Simulation summary

Within PBEsol, Co impurity at the bcc W Σ9 (114)[1-10] symmetric tilt GB (1.17 solute atoms per nm²) (remark: the same calculation in r2SCAN missed its lab check) is found to have a solute segregation energy from its most stable site in bulk W to the most favourable segregation site (negative for exothermic segregation) of -1.68 eV.